Task: estimate the DFT (PBEsol) result for La on Hf's site in monoclinic HfO2 (space group P21/c) (charge -1).
Answer: interatomic distance r between La and its 4th–5th closest O atoms 2.39 Å, bond-stretching force constant k between La and its 4th through 5th closest O atoms 3.5 eV/Å², interatomic distance r between La and its 6th–7th closest O atoms 2.41 Å and bond-stretching force constant k between La and its 6th through 7th closest O atoms 3.3 eV/Å²